With r2SCAN+SOC, we obtain for ZnCd₅O₆ in P31m, #157 an energy of mixing from ZnO and CdO in the P63mc structure of 5.965 meV/atom.